Computed values

At the r²SCAN+U+rVV10 level, the iron plutonium chloride Fe2PuCl8 [#12] shows a normalized first moment of the occupied Cl 3p projected density of states about the VBM of -2.63 eV. At the r²SCAN level, MnFe [P-3m1] shows a mean atomic volume of 13.4 Å³ per atom.